Relaxed structures from a DFT study of these cases:
- a 2-atom Nb cluster on monolayer 1T-HfS2
- a single Nb adatom on monolayer 1T-HfS2
- a 3-atom Nb cluster on monolayer 1T-HfS2
- a 4-atom Nb cluster on monolayer 1T-HfS2
- a 5-atom Nb cluster on monolayer 1T-HfS2
- a 6-atom Nb cluster on monolayer 1T-HfS2

They can include metastable forms and reference structures, such as a clean host or a free molecule. Learned potentials proposed many of the starting structures, and made any amorphous part.

A slab (Hf16Nb3S32, net moment 1 μB), relaxed in r2SCAN+rVV10:
51
Lattice="14.534 0 0 7.267 12.5868 0 0 0 21.4" pbc="T T F"
S 3.581 2.105 1.949
S 7.273 2.113 1.938
S 5.359 5.244 1.917
S 12.746 11.557 1.915
S 10.922 2.093 2.02
S 9.101 5.245 1.954
S 12.737 5.243 2.047
S 16.297 5.242 2.045
S 14.547 8.349 1.995
S 18.183 8.391 2.004
S 7.334 8.483 2.045
S 9.057 11.51 1.989
S 16.385 11.534 1.974
S 20 11.543 2.023
S 14.519 2.049 2.06
S 10.893 8.394 2.069
Hf 7.184 6.3 3.239
Hf 7.261 0.003 3.358
Hf 5.426 3.122 3.377
Hf 9.062 3.133 3.427
Hf 16.337 3.143 3.437
Hf 10.899 6.248 3.382
Hf 18.154 6.306 3.448
Hf 5.478 9.445 3.429
Hf 12.728 9.455 3.359
Hf 16.354 9.454 3.416
Hf 10.858 12.578 3.358
Hf 12.725 3.1 3.489
Hf 14.537 6.302 3.508
Hf 7.301 12.506 3.503
Hf 18.18 12.577 3.453
Hf 9.204 9.544 3.643
S 5.465 1.077 4.81
S 9.06 1.051 4.849
S 7.23 4.221 4.779
S 8.965 7.211 4.822
S 5.462 7.296 4.843
S 14.564 10.511 4.84
S 12.712 1.028 4.933
S 3.637 4.175 4.856
S 10.87 4.198 4.876
S 14.53 4.184 4.916
S 16.352 7.362 4.905
S 18.157 10.481 4.877
S 11.272 10.726 4.897
S 1.805 1.065 4.978
S 12.66 7.329 4.976
S 7.129 10.441 5.054
Nb 9.253 11.294 5.908
Nb 11.307 8.996 6.457
Nb 9.062 8.722 6.746

A slab (Hf16Nb3S32, net moment 1 μB), relaxed in r2SCAN+rVV10:
51
Lattice="14.534 0 0 7.267 12.5868 0 0 0 21.4" pbc="T T F"
S 8.86 11.408 1.722
S 14.535 2.137 1.939
S 3.69 2.21 1.949
S 10.935 8.372 1.939
S 12.843 11.531 1.949
S 7.317 2.126 1.998
S 10.925 2.119 1.984
S 9.115 5.255 1.984
S 12.787 5.285 2.038
S 7.182 8.356 1.963
S 19.911 11.482 1.963
S 5.428 5.186 2.14
S 16.401 5.283 2.122
S 14.592 8.416 2.122
S 18.113 8.36 2.142
S 16.289 11.547 2.139
Hf 10.736 12.492 2.848
Hf 9.04 9.389 3.327
Hf 21.735 12.574 3.328
Hf 10.889 0.012 3.389
Hf 1.814 3.089 3.394
Hf 9.091 3.151 3.424
Hf 12.725 3.165 3.427
Hf 7.272 6.277 3.389
Hf 10.92 6.291 3.428
Hf 12.666 9.466 3.394
Hf 19.966 9.43 3.489
Hf 7.26 0.199 3.64
Hf 5.619 3.041 3.64
Hf 3.679 6.276 3.589
Hf 14.565 6.311 3.56
Hf 16.358 9.488 3.589
S 4.997 0.787 4.57
S 1.838 0.931 4.665
S 10.809 10.567 4.665
S 12.768 1.048 4.826
S 9.108 7.387 4.826
S 7.298 10.507 4.809
S 14.57 4.145 4.899
S 10.945 4.221 4.881
S 5.51 7.355 4.948
S 12.692 7.398 4.9
S 18.208 10.535 4.948
S 9.306 1.113 4.989
S 3.656 4.103 5.05
S 7.434 4.356 4.989
S 16.362 7.349 5.016
S 14.465 10.555 5.05
Nb 7.27 2.099 6.104
Nb 4.761 2.179 6.466
Nb 13.351 12.474 6.466

A slab (Hf16Nb3S32, net moment 1.3 μB), relaxed in PBEsol:
51
Lattice="14.3895 0 0 7.1948 12.4617 0 0 0 21.1873" pbc="T T F"
S 3.609 2.113 1.873
S 7.183 2.086 1.933
S 10.763 2.102 1.915
S 5.41 5.22 1.939
S 17.948 8.314 1.932
S 9.046 11.398 1.898
S 16.134 11.36 1.891
S 19.722 11.37 1.856
S 14.433 2.145 1.993
S 9.013 5.225 1.977
S 16.176 5.157 2.04
S 12.615 5.253 2.007
S 7.207 8.336 1.98
S 10.82 8.299 1.99
S 14.386 8.258 2.026
S 12.597 11.401 1.956
Hf 21.537 12.423 3.145
Hf 5.391 3.131 3.341
Hf 12.54 3.159 3.299
Hf 17.898 12.432 3.293
Hf 3.65 0.077 3.38
Hf 8.959 3.13 3.398
Hf 7.198 6.247 3.409
Hf 17.983 6.247 3.369
Hf 19.738 9.309 3.368
Hf 9.049 9.362 3.387
Hf 14.401 12.448 3.359
Hf 1.914 3.047 3.484
Hf 10.791 6.244 3.484
Hf 14.435 6.241 3.504
Hf 16.171 9.339 3.451
Hf 12.595 9.363 3.455
S 8.985 1.035 4.814
S 12.427 1.075 4.769
S 17.991 10.42 4.833
S 1.81 0.726 4.869
S 5.479 1.022 4.931
S 10.794 4.128 4.856
S 7.174 4.152 4.852
S 3.698 4.318 4.921
S 5.402 7.303 4.852
S 8.981 7.297 4.878
S 12.601 7.273 4.926
S 16.221 7.285 4.918
S 7.174 10.4 4.866
S 10.791 10.411 4.865
S 14.398 10.41 4.882
S 14.369 4.053 4.976
Nb 3.496 2.162 5.802
Nb 14.217 0.189 5.99
Nb 15.426 2.325 6.45

A slab (Hf16Nb3S32, net moment 0.4 μB), relaxed in rev-vdW-DF2:
51
Lattice="14.5171 0 0 7.2586 12.5722 0 0 0 21.3752" pbc="T T F"
S 3.641 2.129 1.908
S 10.861 2.127 1.931
S 9.127 11.496 1.926
S 16.274 11.473 1.913
S 19.91 11.476 1.881
S 7.244 2.117 1.952
S 14.561 2.148 2.03
S 5.464 5.275 1.957
S 9.093 5.274 2.001
S 12.729 5.303 2.032
S 14.515 8.324 2.047
S 7.273 8.416 2.006
S 10.91 8.375 2.014
S 18.112 8.396 1.959
S 12.7 11.509 1.983
S 16.322 5.182 2.08
Hf 21.743 12.519 3.179
Hf 12.65 3.191 3.329
Hf 18.058 12.549 3.31
Hf 3.662 0.081 3.439
Hf 5.438 3.168 3.366
Hf 9.037 3.16 3.425
Hf 7.267 6.309 3.439
Hf 18.144 6.304 3.38
Hf 9.133 9.442 3.427
Hf 19.915 9.396 3.4
Hf 14.517 12.566 3.372
Hf 1.918 3.039 3.527
Hf 10.892 6.294 3.512
Hf 14.564 6.299 3.547
Hf 16.31 9.421 3.475
Hf 12.701 9.453 3.472
S 9.062 1.04 4.837
S 12.526 1.099 4.797
S 7.239 4.192 4.883
S 10.885 4.169 4.891
S 5.448 7.367 4.881
S 9.063 7.359 4.915
S 16.37 7.358 4.948
S 7.231 10.505 4.902
S 10.901 10.472 4.909
S 14.524 10.509 4.902
S 18.146 10.517 4.859
S 1.847 0.662 4.965
S 5.524 1.054 4.958
S 14.496 4.082 5.003
S 3.73 4.372 4.957
S 12.716 7.338 4.957
Nb 3.499 2.191 5.839
Nb 14.341 0.24 6.056
Nb 15.572 2.335 6.54

A slab (Hf16Nb3S32), relaxed in PBEsol:
51
Lattice="14.3895 0 0 7.1948 12.4617 0 0 0 21.1873" pbc="T T F"
S 7.185 2.084 1.92
S 10.84 2.063 1.873
S 9.042 5.162 1.893
S 12.627 5.158 1.873
S 10.778 8.314 1.92
S 14.389 8.308 1.905
S 12.572 11.434 1.944
S 16.188 11.424 1.906
S 14.444 2.046 1.966
S 3.611 2.077 1.999
S 16.228 5.146 1.965
S 5.394 5.221 1.976
S 7.166 8.293 1.984
S 18.029 8.284 1.988
S 9 11.411 1.999
S 19.845 11.414 1.964
Hf 9.038 3.11 3.312
Hf 10.82 6.194 3.309
Hf 0.013 0.024 3.442
Hf 7.201 0.002 3.366
Hf 10.78 0.033 3.355
Hf 1.785 3.093 3.441
Hf 5.427 3.105 3.379
Hf 12.602 3.109 3.37
Hf 7.268 6.184 3.378
Hf 14.358 6.225 3.354
Hf 17.938 6.213 3.393
Hf 9.017 9.326 3.381
Hf 12.593 9.339 3.366
Hf 16.164 9.36 3.362
Hf 19.773 9.403 3.393
Hf 10.804 12.455 3.443
S 9.009 1.032 4.807
S 12.574 1.049 4.839
S 10.829 4.134 4.8
S 14.373 4.164 4.839
S 12.604 7.258 4.805
S 16.119 7.279 4.815
S 14.384 10.387 4.819
S 17.943 10.442 4.816
S 1.816 1.029 4.91
S 5.431 1.053 4.861
S 7.363 4.056 4.894
S 9.163 7.171 4.892
S 10.798 10.348 4.861
S 3.567 4.126 4.964
S 7.202 10.427 4.964
S 4.729 7.655 5.334
Nb 5.556 5.396 5.684
Nb 7.098 8.067 5.683
Nb 5.75 7.074 7.402

A slab (Hf16Nb3S32, net moment 2 μB), relaxed in rev-vdW-DF2:
51
Lattice="14.5171 0 0 7.2586 12.5722 0 0 0 21.3752" pbc="T T F"
S 18.136 8.387 1.89
S 3.623 2.09 2.043
S 7.247 2.094 1.974
S 10.918 2.102 1.959
S 14.542 2.081 2.033
S 5.464 5.214 1.962
S 12.711 5.21 1.959
S 16.318 5.176 1.962
S 9.037 5.26 1.988
S 7.291 8.377 1.96
S 10.884 8.392 1.974
S 14.497 8.376 1.951
S 9.076 11.533 2.042
S 12.684 11.536 2.012
S 16.327 11.545 1.951
S 20.008 11.567 1.962
Hf 18.127 6.26 3.305
Hf 5.459 9.458 3.306
Hf 5.45 3.139 3.407
Hf 9.105 3.158 3.354
Hf 10.89 6.253 3.355
Hf 14.515 6.295 3.419
Hf 9.08 9.427 3.408
Hf 12.709 9.418 3.441
Hf 16.336 9.427 3.371
Hf 14.53 12.571 3.441
Hf 18.138 12.569 3.419
Hf 14.522 0.029 3.493
Hf 12.695 3.147 3.467
Hf 16.308 3.124 3.493
Hf 7.182 6.333 3.531
Hf 10.905 12.562 3.508
S 16.33 7.334 4.829
S 5.159 7.498 4.827
S 18.145 10.478 4.829
S 12.685 1.04 4.911
S 5.471 1.069 4.918
S 9.09 1.054 4.86
S 7.365 4.103 4.948
S 10.892 4.188 4.879
S 14.514 4.21 4.911
S 9.202 7.286 4.949
S 12.706 7.316 4.861
S 10.883 10.443 4.919
S 14.539 10.464 4.867
S 1.824 1.042 4.96
S 3.627 4.2 4.988
S 7.25 10.474 4.988
Nb 5.664 5.464 5.937
Nb 7.172 8.081 5.934
Nb 6.69 6.607 7.893

A slab (Hf16Nb4S32), relaxed in r2SCAN+rVV10:
52
Lattice="14.534 0 0 7.267 12.5868 0 0 0 21.4" pbc="T T F"
S 16.377 11.553 1.847
S 10.903 2.124 1.942
S 14.516 8.335 1.95
S 20.008 11.526 1.942
S 12.659 11.551 1.95
S 7.191 2.164 1.974
S 9.07 5.265 2.007
S 12.717 5.267 1.992
S 18.187 8.292 1.974
S 7.278 8.369 2.007
S 10.884 8.382 1.998
S 9.103 11.526 1.992
S 3.59 2.138 2.093
S 14.625 2.15 2.093
S 5.445 5.241 2.058
S 16.364 5.187 2.093
Hf 16.353 9.468 3.243
Hf 14.559 12.575 3.243
Hf 10.93 0.017 3.378
Hf 9.061 3.155 3.406
Hf 12.714 3.153 3.352
Hf 5.447 9.416 3.406
Hf 12.722 9.443 3.377
Hf 7.271 12.582 3.352
Hf 3.613 0.051 3.467
Hf 5.373 3.172 3.492
Hf 3.617 6.214 3.492
Hf 7.264 6.292 3.473
Hf 10.908 6.292 3.45
Hf 14.568 6.251 3.467
Hf 9.086 9.447 3.45
Hf 1.894 3.191 3.727
S 14.572 10.511 4.745
S 9.075 1.017 4.773
S 12.684 1.03 4.837
S 10.876 4.176 4.848
S 7.238 10.478 4.848
S 18.135 10.498 4.773
S 5.611 0.952 4.902
S 7.289 4.182 4.904
S 9.093 7.348 4.894
S 5.449 7.368 4.904
S 12.728 7.372 4.876
S 16.347 7.53 4.902
S 10.931 10.484 4.876
S 1.726 0.827 5.008
S 14.297 4.229 5.008
S 3.807 4.295 5.197
Nb 3.682 1.95 6.004
Nb 16.247 5.36 6.004
Nb 15.783 2.819 6.589
Nb 3.087 3.88 7.687

A slab (Hf16Nb4S32, net moment 2 μB), relaxed in r2SCAN+rVV10:
52
Lattice="14.534 0 0 7.267 12.5868 0 0 0 21.4" pbc="T T F"
S 10.899 2.087 1.927
S 7.26 8.395 1.928
S 14.541 8.397 1.927
S 7.221 2.109 2.017
S 14.58 2.109 2.017
S 5.437 5.198 2.015
S 16.365 5.197 2.015
S 9.101 5.253 2.003
S 12.7 5.253 2.002
S 10.9 8.37 2.003
S 18.168 8.373 1.963
S 16.335 11.547 1.962
S 20 11.546 1.963
S 9.117 11.574 2.016
S 12.684 11.575 2.015
S 3.632 2.1 2.091
Hf 12.729 3.14 3.348
Hf 7.252 6.281 3.345
Hf 14.55 6.283 3.341
Hf 9.086 9.46 3.344
Hf 12.714 9.461 3.344
Hf 10.9 0 3.388
Hf 9.07 3.141 3.352
Hf 18.168 6.305 3.441
Hf 5.451 9.439 3.39
Hf 16.351 9.44 3.389
Hf 14.546 12.582 3.44
Hf 21.788 12.582 3.441
Hf 3.634 0.017 3.523
Hf 1.825 3.14 3.526
Hf 5.442 3.14 3.523
Hf 10.901 6.292 3.584
S 9.09 1.039 4.847
S 12.71 1.039 4.847
S 5.448 7.351 4.846
S 16.354 7.352 4.844
S 7.259 10.486 4.845
S 14.544 10.488 4.844
S 18.168 10.488 4.825
S 1.79 1.034 4.939
S 5.477 1.034 4.938
S 10.901 3.865 4.926
S 3.633 4.226 4.937
S 8.806 7.502 4.926
S 13.003 7.506 4.926
S 7.289 4.21 4.969
S 14.505 4.214 4.967
S 10.901 10.462 4.968
Nb 9.392 5.417 5.918
Nb 12.394 5.428 5.923
Nb 10.902 8.039 5.918
Nb 10.884 6.305 7.88

A slab (Hf16Nb4S32, net moment 2.5 μB), relaxed in r2SCAN+rVV10:
52
Lattice="14.534 0 0 7.267 12.5868 0 0 0 21.4" pbc="T T F"
S 5.442 5.247 1.922
S 12.732 5.253 1.919
S 16.349 11.529 1.922
S 3.613 2.045 2.017
S 14.547 2.046 2.022
S 7.283 2.107 2.011
S 10.89 2.112 1.994
S 9.091 5.228 1.996
S 16.355 5.225 1.959
S 7.301 8.425 2.024
S 10.862 8.429 2.022
S 14.519 8.404 1.958
S 18.185 8.401 1.96
S 12.661 11.547 2.016
S 20.03 11.551 2.024
S 9.072 11.532 2.105
Hf 5.421 3.138 3.344
Hf 12.731 3.148 3.348
Hf 7.267 6.303 3.346
Hf 10.909 6.306 3.348
Hf 14.512 12.566 3.344
Hf 18.175 12.582 3.346
Hf 16.347 3.161 3.439
Hf 3.637 6.295 3.388
Hf 14.541 6.297 3.38
Hf 12.728 9.43 3.438
Hf 16.355 9.441 3.388
Hf 19.972 9.433 3.444
Hf 9.092 3.151 3.548
Hf 9.082 9.443 3.538
Hf 7.268 12.585 3.538
Hf 10.882 12.577 3.531
S 3.629 4.206 4.845
S 14.548 4.212 4.843
S 5.44 7.338 4.846
S 12.738 7.346 4.843
S 16.354 7.344 4.824
S 14.54 10.48 4.845
S 18.159 10.482 4.846
S 9.078 0.72 4.918
S 1.811 1.081 4.946
S 6.982 4.354 4.917
S 11.238 4.391 4.944
S 7.237 10.472 4.946
S 10.926 10.469 4.945
S 5.48 1.066 4.96
S 12.66 1.084 4.968
S 9.085 7.278 4.968
Nb 7.583 2.279 5.939
Nb 10.54 2.328 5.924
Nb 9.104 4.821 5.924
Nb 8.987 3.098 7.94

A slab (Hf16Nb4S32), relaxed in r2SCAN+rVV10:
52
Lattice="14.534 0 0 7.267 12.5868 0 0 0 21.4" pbc="T T F"
S 9.242 5.086 1.808
S 10.983 8.425 1.758
S 7.213 8.544 1.797
S 12.775 5.158 1.894
S 14.569 8.384 1.879
S 9.034 11.614 1.915
S 12.726 11.602 1.915
S 16.338 11.578 1.933
S 3.596 2.131 2.042
S 16.362 5.18 2.023
S 18.168 8.342 1.98
S 19.999 11.535 2.025
S 14.552 2.071 2.075
S 7.23 2.192 2.123
S 10.851 2.167 2.074
S 5.572 5.303 2.495
Hf 7.703 6.482 3.116
Hf 10.962 6.312 3.232
Hf 9.137 9.43 3.194
Hf 14.491 6.289 3.343
Hf 12.727 9.442 3.255
Hf 7.285 0.003 3.419
Hf 10.896 0.029 3.404
Hf 5.453 9.401 3.397
Hf 16.323 9.488 3.358
Hf 10.861 12.503 3.37
Hf 5.339 2.955 3.538
Hf 12.696 3.146 3.452
Hf 17.992 6.352 3.476
Hf 21.78 12.574 3.486
Hf 16.328 3.131 3.561
Hf 9.039 3.262 3.578
S 12.721 7.376 4.746
S 9.451 7.578 4.771
S 10.93 10.464 4.756
S 14.505 10.469 4.792
S 18.116 10.529 4.8
S 5.406 0.912 4.919
S 1.822 0.982 4.912
S 9.096 0.996 4.865
S 12.708 1.026 4.899
S 11.001 4.252 4.944
S 14.503 4.25 4.89
S 16.204 7.402 4.853
S 7.305 10.337 4.898
S 3.596 4.216 5
Nb 5.896 5.46 5.156
S 4.824 7.719 5.3
S 7.35 3.464 5.721
Nb 8.889 5.431 5.692
Nb 7.211 7.738 5.705
Nb 7.065 5.174 7.368

A slab (Hf16Nb4S32), relaxed in PBEsol:
52
Lattice="14.3895 0 0 7.1948 12.4617 0 0 0 21.1873" pbc="T T F"
S 16.224 11.444 1.79
S 10.793 2.113 1.897
S 7.111 2.157 1.935
S 12.584 5.223 1.947
S 18.014 8.195 1.935
S 14.37 8.252 1.89
S 9.016 11.402 1.947
S 12.532 11.434 1.89
S 19.817 11.406 1.897
S 14.481 2.13 2.041
S 5.385 5.186 2.044
S 8.974 5.215 1.976
S 7.205 8.279 1.976
S 10.771 8.296 1.955
S 3.557 2.118 2.053
S 16.203 5.137 2.053
Hf 16.194 9.378 3.195
Hf 14.42 12.451 3.195
Hf 10.826 0.02 3.332
Hf 12.585 3.126 3.318
Hf 12.597 9.35 3.33
Hf 7.201 12.452 3.318
Hf 3.588 0.036 3.424
Hf 8.965 3.122 3.379
Hf 10.798 6.229 3.422
Hf 14.416 6.205 3.424
Hf 5.388 9.318 3.379
Hf 8.994 9.352 3.422
Hf 5.319 3.137 3.487
Hf 3.577 6.153 3.487
Hf 7.188 6.227 3.459
Hf 1.861 3.152 3.656
S 8.986 1 4.741
S 14.432 10.409 4.708
S 17.95 10.397 4.741
S 12.559 1.02 4.809
S 10.776 4.131 4.827
S 12.605 7.307 4.849
S 7.167 10.382 4.827
S 10.831 10.378 4.849
S 5.573 0.921 4.874
S 7.219 4.136 4.896
S 5.392 7.299 4.896
S 9.007 7.277 4.879
S 16.175 7.481 4.874
S 1.725 0.813 4.973
S 14.157 4.202 4.973
S 3.734 4.233 5.176
Nb 3.665 1.911 5.949
Nb 16.079 5.334 5.949
Nb 15.609 2.781 6.499
Nb 3.055 3.841 7.618

A slab (Hf16Nb4S32), relaxed in rev-vdW-DF2:
52
Lattice="14.5171 0 0 7.2586 12.5722 0 0 0 21.3752" pbc="T T F"
S 16.363 11.543 1.82
S 10.886 2.124 1.921
S 14.495 8.326 1.925
S 12.643 11.533 1.925
S 19.985 11.508 1.921
S 7.181 2.168 1.955
S 9.058 5.261 2
S 12.695 5.268 1.974
S 18.17 8.278 1.955
S 7.271 8.357 2
S 10.867 8.369 1.987
S 9.095 11.504 1.974
S 3.587 2.135 2.077
S 14.612 2.15 2.071
S 5.438 5.235 2.054
S 16.346 5.182 2.077
Hf 16.334 9.461 3.227
Hf 14.545 12.558 3.227
Hf 12.696 3.15 3.336
Hf 7.261 12.563 3.336
Hf 10.921 0.019 3.374
Hf 9.047 3.152 3.409
Hf 5.439 9.402 3.409
Hf 12.706 9.431 3.372
Hf 3.615 0.043 3.459
Hf 5.371 3.164 3.494
Hf 3.611 6.213 3.494
Hf 7.255 6.284 3.484
Hf 10.895 6.283 3.457
Hf 14.547 6.252 3.459
Hf 9.075 9.437 3.457
Hf 1.889 3.186 3.709
S 14.558 10.501 4.748
S 9.063 1.012 4.778
S 12.672 1.03 4.84
S 18.11 10.486 4.778
S 5.613 0.94 4.908
S 7.28 4.173 4.923
S 10.869 4.165 4.861
S 9.083 7.339 4.915
S 5.439 7.362 4.923
S 12.717 7.366 4.889
S 16.322 7.534 4.908
S 7.227 10.474 4.861
S 10.923 10.473 4.889
S 1.728 0.821 5.01
S 14.277 4.229 5.01
S 3.8 4.289 5.205
Nb 3.685 1.947 6
Nb 16.231 5.361 6
Nb 15.759 2.812 6.589
Nb 3.094 3.881 7.693

A slab (Hf16Nb4S32), relaxed in PBEsol:
52
Lattice="14.3895 0 0 7.1948 12.4617 0 0 0 21.1873" pbc="T T F"
S 10.793 2.08 1.899
S 9.015 5.205 1.936
S 12.568 5.205 1.939
S 7.198 8.306 1.899
S 10.791 8.282 1.939
S 14.386 8.306 1.899
S 17.987 8.287 1.926
S 16.171 11.434 1.925
S 19.804 11.434 1.926
S 3.597 2.077 2.026
S 7.141 2.089 1.973
S 14.443 2.088 1.972
S 5.38 5.14 1.973
S 16.205 5.139 1.971
S 9.029 11.464 1.972
S 12.553 11.464 1.971
Hf 8.96 3.113 3.305
Hf 12.623 3.111 3.306
Hf 7.176 6.204 3.305
Hf 14.41 6.204 3.304
Hf 9.006 9.377 3.306
Hf 12.578 9.378 3.303
Hf 10.793 0.001 3.361
Hf 17.988 6.246 3.417
Hf 5.397 9.346 3.36
Hf 16.188 9.346 3.36
Hf 14.403 12.455 3.417
Hf 21.572 12.455 3.418
Hf 3.596 0.034 3.492
Hf 1.828 3.097 3.492
Hf 5.364 3.097 3.493
Hf 10.79 6.229 3.519
S 9.002 1.044 4.823
S 12.582 1.045 4.824
S 5.406 7.274 4.824
S 16.178 7.274 4.823
S 7.195 10.373 4.824
S 14.389 10.374 4.822
S 17.987 10.385 4.808
S 1.772 1.023 4.924
S 5.423 1.023 4.922
S 10.792 3.87 4.88
S 3.598 4.185 4.922
S 8.748 7.412 4.88
S 12.835 7.41 4.878
S 7.197 4.155 4.963
S 14.39 4.154 4.961
S 10.793 10.384 4.961
Nb 9.247 5.339 5.869
Nb 12.333 5.34 5.873
Nb 10.792 8.01 5.874
Nb 10.8 6.235 7.724

A slab (Hf16Nb4S32, net moment 0.2 μB), relaxed in rev-vdW-DF2:
52
Lattice="14.5171 0 0 7.2586 12.5722 0 0 0 21.3752" pbc="T T F"
S 10.888 2.093 1.922
S 7.257 8.383 1.923
S 14.519 8.383 1.922
S 3.629 2.095 2.042
S 7.208 2.104 1.994
S 14.568 2.104 1.994
S 5.427 5.191 1.994
S 16.35 5.191 1.994
S 9.097 5.252 1.978
S 12.677 5.253 1.979
S 10.888 8.354 1.979
S 18.147 8.364 1.952
S 16.316 11.533 1.952
S 19.977 11.533 1.952
S 9.106 11.563 1.995
S 12.67 11.564 1.994
Hf 9.038 3.134 3.328
Hf 12.739 3.134 3.327
Hf 7.234 6.26 3.33
Hf 14.543 6.26 3.327
Hf 9.084 9.463 3.331
Hf 12.692 9.464 3.329
Hf 18.147 6.302 3.447
Hf 16.333 9.43 3.393
Hf 19.96 9.43 3.394
Hf 14.531 12.564 3.447
Hf 18.146 12.571 3.393
Hf 21.762 12.563 3.447
Hf 3.629 0.037 3.517
Hf 1.847 3.124 3.518
Hf 5.411 3.124 3.517
Hf 10.886 6.287 3.575
S 18.146 10.477 4.847
S 9.08 1.052 4.858
S 12.696 1.052 4.857
S 10.888 3.881 4.935
S 5.45 7.338 4.859
S 16.325 7.337 4.857
S 8.804 7.489 4.935
S 12.971 7.488 4.934
S 7.258 10.47 4.859
S 14.517 10.469 4.858
S 1.79 1.034 4.952
S 5.469 1.034 4.952
S 3.629 4.22 4.952
S 7.261 4.192 4.984
S 14.514 4.193 4.983
S 10.888 10.475 4.985
Nb 9.343 5.395 5.925
Nb 12.432 5.395 5.925
Nb 10.888 8.07 5.923
Nb 10.886 6.29 7.787

A slab (Hf16Nb5S32, net moment 1 μB), relaxed in r2SCAN+rVV10:
53
Lattice="14.534 0 0 7.267 12.5868 0 0 0 21.4" pbc="T T F"
S 10.92 2.064 1.88
S 14.527 2.066 1.863
S 12.706 5.262 1.92
S 16.374 5.279 1.931
S 3.686 2.038 1.967
S 7.233 2.045 1.957
S 9.011 5.343 2.048
S 14.532 8.427 2.033
S 18.15 8.429 2
S 9.12 11.454 2.046
S 16.315 11.537 2.01
S 19.979 11.492 1.969
S 5.532 5.289 2.107
S 7.286 8.343 2.059
S 10.905 8.423 2.056
S 12.72 11.533 2.083
Hf 9.109 3.13 3.229
Hf 14.541 0.034 3.311
Hf 1.818 3.124 3.259
Hf 12.709 3.146 3.357
Hf 5.457 3.155 3.429
Hf 3.661 6.311 3.354
Hf 10.899 6.286 3.382
Hf 14.504 6.274 3.361
Hf 5.465 9.428 3.429
Hf 18.166 12.584 3.397
Hf 7.279 0.021 3.498
Hf 12.707 9.434 3.512
Hf 16.351 9.473 3.457
Hf 10.876 12.562 3.472
Hf 9.047 9.358 3.562
Hf 7.234 6.383 3.694
S 1.762 1.068 4.813
S 9.129 1.085 4.835
S 12.737 1.061 4.795
S 10.926 4.135 4.789
S 14.53 4.168 4.767
S 3.457 4.07 4.864
S 7.461 4.052 4.873
S 12.751 7.289 4.872
S 16.297 7.326 4.915
S 14.546 10.5 4.93
S 18.156 10.541 4.884
S 7.26 10.612 4.948
S 5.447 1.115 4.96
S 10.892 10.492 4.966
S 9.309 7.267 5.07
S 5.211 7.572 5.07
Nb 7.297 8.368 5.935
Nb 3.693 6.12 6.211
Nb 5.489 4.267 6.296
Nb 7.75 5.766 6.7
Nb 5.831 6.688 7.61

A slab (Hf16Nb5S32, net moment 1 μB), relaxed in r2SCAN+rVV10:
53
Lattice="14.534 0 0 7.267 12.5868 0 0 0 21.4" pbc="T T F"
S 9.076 11.701 1.819
S 10.932 2.046 1.929
S 10.937 8.305 1.925
S 12.716 11.562 1.914
S 7.231 2.1 1.967
S 3.612 2.212 2.012
S 14.568 2.168 2.003
S 9.079 5.219 1.984
S 12.759 5.25 1.959
S 7.215 8.325 1.998
S 14.577 8.323 2.031
S 16.362 11.475 2.004
S 20.012 11.507 2.011
S 5.441 5.284 2.123
S 16.326 5.282 2.139
S 18.167 8.341 2.09
Hf 9.108 9.582 3.008
Hf 9.121 3.107 3.307
Hf 12.735 9.455 3.252
Hf 3.644 0.122 3.35
Hf 14.519 0.128 3.384
Hf 12.699 3.218 3.422
Hf 19.967 9.43 3.418
Hf 14.545 12.581 3.383
Hf 18.161 12.575 3.409
Hf 5.471 3.179 3.461
Hf 16.317 3.216 3.54
Hf 10.947 6.129 3.534
Hf 16.319 9.402 3.523
Hf 7.362 6.197 3.566
Hf 14.417 6.253 3.595
Hf 18.132 6.26 3.554
S 9.163 7.57 4.671
S 10.887 10.517 4.714
S 5.441 1.011 4.843
S 9.07 1.009 4.83
S 7.347 10.511 4.798
S 14.467 10.502 4.843
S 1.828 1.006 4.873
S 12.729 1.025 4.861
S 10.838 3.843 4.935
S 18.185 10.491 4.89
S 7.265 4.063 5.004
S 3.655 4.179 4.981
S 16.302 7.349 4.997
S 5.434 7.373 5.034
S 12.664 7.565 5.035
S 14.543 4.134 5.057
Nb 12.506 5.283 5.803
Nb 9.207 5.378 5.969
Nb 9.148 9.389 6.222
Nb 7.561 7.359 6.392
Nb 10.595 7.454 6.637

A slab (Hf16Nb5S32, net moment 1 μB), relaxed in r2SCAN+rVV10:
53
Lattice="14.534 0 0 7.267 12.5868 0 0 0 21.4" pbc="T T F"
S 14.526 1.991 1.886
S 16.391 5.276 1.938
S 3.682 2.055 1.967
S 10.852 2.054 1.988
S 5.488 5.178 1.969
S 9.05 5.172 1.974
S 12.688 5.264 1.956
S 7.263 8.402 2
S 10.861 8.424 1.951
S 18.207 8.429 1.955
S 14.534 8.488 1.964
S 9.052 11.55 2.036
S 20.008 11.55 2.044
S 7.274 2.013 2.084
S 12.724 11.57 2.083
S 16.346 11.568 2.092
Hf 1.804 3.073 3.255
Hf 12.733 3.052 3.299
Hf 3.672 6.288 3.308
Hf 10.866 6.28 3.298
Hf 7.266 6.303 3.419
Hf 14.536 6.419 3.397
Hf 9.067 9.467 3.439
Hf 12.688 9.451 3.378
Hf 16.377 9.455 3.398
Hf 19.989 9.467 3.446
Hf 3.571 0.006 3.481
Hf 10.965 0.009 3.502
Hf 5.466 3.117 3.465
Hf 9.081 3.112 3.48
Hf 14.533 0.009 3.577
Hf 14.538 12.575 3.589
S 14.55 4.219 4.544
S 5.466 7.319 4.842
S 9.068 7.322 4.833
S 5.439 1.045 4.949
S 3.637 4.175 4.875
S 7.263 4.194 4.889
S 10.901 4.195 4.891
S 12.379 7.485 4.924
S 16.69 7.478 4.926
S 7.268 10.482 4.946
S 10.879 10.493 4.897
S 18.181 10.481 4.911
S 9.083 1.047 4.966
S 1.873 1.108 4.967
S 12.652 1.079 4.986
S 14.526 10.302 5.018
Nb 14.518 2.387 5.845
Nb 13.023 5.307 5.907
Nb 16.098 5.303 5.893
Nb 14.537 7.614 5.999
Nb 14.566 4.982 7.798
